DFT results

Crystal; Symmetry; System; Theory; Remark; Hf-177 isotropic HFCC [MHz]; Dipolar ¹⁷⁷Hf hyperfine coupling constant T (A∥ = a_iso + 2T) [MHz]
orthorhombic HfO2; Pca21; hydrogen-titanium pair (H(i)–Ti(Hf)), charge +2, spin 1/2, about C1 symmetry, nucleus: Hf with 7 O at 2.11 to 2.22 Å, 2.16 Å from the atom with the most spin; PBEsol on HSE06 geometries; "hardly checked against measurements for such a metal; the electron may be partly the host's own; the isotropic part lacks core polarization"; -11.5; -0.34
HfZrO4; Pc; titanium-aluminum pair (Ti(Hf)–Al(Zr)), polar orthorhombic phase, Hf and Zr in alternate (001) planes, charge 0, spin 1/2, about C1 symmetry, nucleus: Hf with 7 O at 2.00 to 2.31 Å, 2.31 Å from the atom with the most spin; PBEsol on HSE06 geometries; "a lower, rearranged state exists; the isotropic part lacks core polarization"; -10.2; 0.09
tetragonal HfSiO4; I41/amd; vacancy-titanium pair (V(Si)–Ti(Hf)), charge -3, spin 1/2, about Cs symmetry, nucleus: Hf with 8 O at 1.92 to 2.36 Å, 4.5 Å from the atom with the most spin; DD-PBE0 on HSE06 geometries; the isotropic part lacks core polarization; 4.48; 0.52